DFT results

ωB97M-V//ωB97X-D3(BJ) gives gaseous CoCp(CO)(PH3) (name: carbonyl(cyclopentadienyl)(phosphine)cobalt) (remark: spin-contaminated) a Co 3d share of the extra electron's orbital in the relaxed anion of 62 %, a C 2p share of the extra electron's orbital in the relaxed anion of 16 %, a C 2s share of the extra electron's orbital in the relaxed anion of 6 %, a P 3s share of the extra electron's orbital in the relaxed anion of 4 % and a root-mean-square radius of the extra electron's orbital in the relaxed anion of 1.7 Å. ωB97M-V//ωB97X-D3(BJ) predicts that gaseous CoBr(CO) (name: bromo(carbonyl)cobalt) (remark: spin-contaminated) has a Co 3d share of the extra electron's orbital in the relaxed anion of 64 %, a Co 4s share of the extra electron's orbital in the relaxed anion of 33 % and a root-mean-square radius of the extra electron's orbital in the relaxed anion of 1.3 Å. ωB97M-V//ωB97X-D3(BJ) gives gaseous Co(MeCp)H (name: hydrido(methylcyclopentadienyl)cobalt) a Co 3d share of the extra electron's orbital in the relaxed anion of 92 %, a C 2p share of the extra electron's orbital in the relaxed anion of 6 % and a root-mean-square radius of the extra electron's orbital in the relaxed anion of 1.0 Å. ωB97M-V//ωB97X-D3(BJ) predicts that gaseous CoF(NH2) (name: amidofluorocobalt) has a Co 3d share of the extra electron's orbital in the relaxed anion of 52 %, a Co 4s share of the extra electron's orbital in the relaxed anion of 43 % and a root-mean-square radius of the extra electron's orbital in the relaxed anion of 1.5 Å. ωB97M-V//ωB97X-D3(BJ) gives gaseous CoHF2 (name: difluorohydridocobalt) a Co 3d share of the extra electron's orbital in the relaxed anion of 94 %, a F 2p share of the extra electron's orbital in the relaxed anion of 5 % and a root-mean-square radius of the extra electron's orbital in the relaxed anion of 0.8 Å. ωB97M-V//ωB97X-D3(BJ) predicts that gaseous CoHCl2 (name: dichlorohydridocobalt) has a Co 3d share of the extra electron's orbital in the relaxed anion of 89 %, a Cl 3p share of the extra electron's orbital in the relaxed anion of 11 % and a root-mean-square radius of the extra electron's orbital in the relaxed anion of 1.1 Å. ωB97M-V//ωB97X-D3(BJ) gives gaseous Co(CO)(NO)(PF3) (name: carbonyl(nitrosyl)(trifluorophosphine)cobalt) (remark: spin-contaminated) a Co 3d share of the extra electron's orbital in the relaxed anion of 88 %, a Co 4s share of the extra electron's orbital in the relaxed anion of 10 % and a root-mean-square radius of the extra electron's orbital in the relaxed anion of 1.0 Å. ωB97M-V//ωB97X-D3(BJ) predicts that gaseous Co(O)H (name: hydridooxocobalt) has a Co 3d share of the extra electron's orbital in the relaxed anion of 61 %, a Co 4s share of the extra electron's orbital in the relaxed anion of 29 %, a O 2p share of the extra electron's orbital in the relaxed anion of 9 % and a root-mean-square radius of the extra electron's orbital in the relaxed anion of 1.2 Å. ωB97M-V//ωB97X-D3(BJ) gives gaseous CoCl2(py) (name: dichloro(pyridine)cobalt) a Co 3d share of the extra electron's orbital in the relaxed anion of 86 %, a Co 4s share of the extra electron's orbital in the relaxed anion of 8 % and a root-mean-square radius of the extra electron's orbital in the relaxed anion of 1.1 Å. ωB97M-V//ωB97X-D3(BJ) gives gaseous CoCl2(NH2) (name: amidodichlorocobalt) a Co 3d share of the extra electron's orbital in the relaxed anion of 87 %, a Cl 3p share of the extra electron's orbital in the relaxed anion of 9 % and a root-mean-square radius of the extra electron's orbital in the relaxed anion of 1.1 Å.